PET-OMat-S (machine-learned potential) predicts that a (001) slab of AgSr₄ [No. 87] (film thickness 4.0 Å) has a surface energy per unit area of 0.4 J/m^2.

SevenNet-0 (machine-learned potential) gives a (010) slab of In₂Mg₂Ca₃ [No. 71] (film thickness 10.0 Å) a surface energy per unit area of 0.5 J/m^2.

MACE-MPA-0 (machine-learned potential) predicts that a (110) slab of Al₄Y₅La [No. 123] (film thickness 10.0 Å) has a surface energy per unit area of 1.0 J/m^2.

HSE06 gives a (100) slab of InNa₄Br₅ [No. 87] (film thickness 4.8 Å) a surface energy per unit area of 0.2 J/m^2.

PBEsol predicts that a (001) slab of InY₂N [No. 63] (film thickness 4.8 Å) has a surface energy per unit area of 1.1 J/m^2.

SOGGA predicts that a (0001) slab of Cu₃YMg₃ [No. 176] (film thickness 10.9 Å) (remark: doubtful: it includes the strain energy of another functional's geometry) has a surface energy per unit area of 1.2 J/m^2.

PBEsol gives the (110) surface of ScTi4Ir5 [P4/mmm] (8.3 Å film) a surface energy per unit area of 2.4 J/m^2.

HSE06 gives a (101̄0) slab of CoZrC [No. 189] (film thickness 10.3 Å) (remark: doubtful: it includes the strain energy of another functional's geometry) a surface energy per unit area of 2.3 J/m^2.

PBEsol gives a (110) slab of CoMo₄Nb₅ [No. 123] (film thickness 9.0 Å) a surface energy per unit area of 2.7 J/m^2.

r2SCAN+rVV10 gives a (010) slab of Al₄GaAs₂Sb₃ [No. 8] (film thickness 6.3 Å) (remark: doubtful: it includes the strain energy of another functional's geometry) a surface energy per unit area of 0.8 J/m^2.

PBEsol+D3 predicts that a (100) slab of HgCd₂S₃ [No. 36] (film thickness 18.6 Å) (remark: doubtful: it includes the strain energy of another functional's geometry) has a surface energy per unit area of 0.6 J/m^2.

PBEsol gives the (100) surface of CoAuCu4Sn6 [C2/m] (6.2 Å film) a surface energy per unit area of 1.1 J/m^2.

PET-MAD-S 1.6 (machine-learned potential) gives the (100) surface of YSc2N3 [Cmcm] (17.1 Å film) a surface energy per unit area of 1.6 J/m^2.

SevenNet-0 (machine-learned potential) predicts that a (001) slab of CrThS₃ [No. 62] (film thickness 8.8 Å) (remark: not the ground state) has a surface energy per unit area of 0.6 J/m^2.

vdW-DF gives a (110) slab of InAu₃Sb₂ [No. 139] (film thickness 8.4 Å) (remark: doubtful: it includes the strain energy of another functional's geometry) a surface energy per unit area of 0.4 J/m^2.

r2SCAN gives a (110) slab of PtIr₃ [No. 123] (film thickness 3.8 Å) a surface energy per unit area of 2.8 J/m^2.

PBEsol predicts that a (112̄0) slab of InZr₄C₂S [No. 187] (film thickness 8.4 Å) has a surface energy per unit area of 2.3 J/m^2.

r2SCAN+rVV10 gives a (101) slab of AlZn₄Sc₅ [No. 123] (film thickness 13.0 Å) a surface energy per unit area of 1.8 J/m^2.

HSE06 predicts that a (112̄0) slab of VTa₂O₆ [No. 162] (film thickness 5.2 Å) (remark: doubtful: it includes the strain energy of another functional's geometry) has a surface energy per unit area of 1.4 J/m^2.

r2SCAN gives a (101) slab of AlTa₂ [No. 140] (film thickness 5.9 Å) a surface energy per unit area of 2.5 J/m^2.

r2SCAN gives a (100) slab of ordered CdS₀.₂Se₀.₈ [No. 82] (film thickness 4.8 Å) a surface energy per unit area of 0.6 J/m^2.

PBEsol predicts that a (101̄1) slab of Ir₃Hf₂Y₂ [No. 166] (film thickness 7.8 Å) has a surface energy per unit area of 2.0 J/m^2.

r2SCAN predicts that the (100) surface of Ti5AlSn2 [I4/mcm] (10.5 Å film) has a surface energy per unit area of 1.8 J/m^2.

EAM (force field) gives the (010) surface of MoPt5 [Cmmm] (5.9 Å film) a surface energy per unit area of 2.1 J/m^2.

HSE06 gives a (112̄0) slab of Pt₂YMgSi₂ [No. 164] (film thickness 4.2 Å) (remark: doubtful: it includes the strain energy of another functional's geometry) a surface energy per unit area of 1.4 J/m^2.

SevenNet-l3i5 (machine-learned potential) gives the (010) surface of Ti2N2O [Cmc21] (9.0 Å film) a surface energy per unit area of 1.1 J/m^2.

HSE12s gives a (112̄0) slab of ZnLaSi [No. 194] (film thickness 8.3 Å) (remark: doubtful: it includes the strain energy of another functional's geometry) a surface energy per unit area of 1.3 J/m^2.

HSE06 gives a (100) slab of Cu₃Ni₄Ti [No. 139] (film thickness 3.6 Å) (remark: doubtful: it includes the strain energy of another functional's geometry) a surface energy per unit area of 1.9 J/m^2.

PBEsol gives a (112̄0) slab of MoTi₂HfN₄ [No. 164] (film thickness 5.9 Å) (remark: doubtful: the cells may differ in a second way, such as a distortion that only some of them made, so their differences needn't come from the stated change) a surface energy per unit area of 2.3 J/m^2.

r2SCAN predicts that the (11-20) surface of MgY2S3 [P-3m1] (7.6 Å film) (remark: doubtful: it includes the strain energy of another functional's geometry) has a surface energy per unit area of 1.1 J/m^2.

PBEsol predicts that a (110) slab of AlZnCoRh [No. 216] (film thickness 4.1 Å) has a surface energy per unit area of 2.2 J/m^2.

PBEsol predicts that the (100) surface of Cd2Zn3S5 [C2] (4.4 Å film) has a surface energy per unit area of 0.8 J/m^2.